[hybrid DFT (HSE06)] MgCd2SSe2(100) slab (Cmc21, orthorhombic), 18.9 Å thick: theoretical lowest direct bandgap = 2.698 eV
[SCAN+rVV10] AuCu6In (P-6m2, hexagonal), neutral copper vacancy (site 2 of 2), 24-atom supercell, elemental reference states (remark: doubtful: it includes the strain energy of another functional's geometry): formation enthalpy = 0.8 eV
[DFT-PBEsol] helvite (Be3Mn4Si3O12S) (remark: not the ground state): enthalpy of formation = -2.2 eV per atom
[hybrid DFT (HSE06)] MgYAu4Zn2(11-20) slab (R-3m, rhombohedral), 9.0 Å thick: theoretical E_gap = 0.0 eV
[HSE12s] InSnBi(11-20) slab (P3m1, trigonal), 6.8 Å thick: workfunction = 3.9 eV
[hybrid DFT (HSE06)] Pd2TeSe6(0001) slab (P-31m, trigonal), 9.7 Å thick (remark: doubtful: this k-mesh is coarse for a metal): workfunction = 5.1 eV
[DFT (r2SCAN)] Mn4CrSe8 (R-3m, rhombohedral), neutral native selenium interstitial, calculated in a cell of 26 atoms: density of electronic states g(E) within roughly 0.4 eV on either side of the Fermi level = 0.362 states/eV per atom, degree of spin polarisation around EF = 32.70 %, net spin magnetisation per cell = 36.14 μ_B, max. atomic spin moment ms = 4.163 μ_B
[DFT (r2SCAN)] SrCo2N2 (I4/mcm, tetragonal) (remark: doubtful: the cell is unstable against strain in DFT): elastic stiffness constant C11 = 244.2 GPa, elastic stiffness constant C12 = 309.8 GPa, elastic stiffness constant C13 = 29.21 GPa, elastic stiffness constant C33 = 89.78 GPa, elastic stiffness constant C44 = 14.33 GPa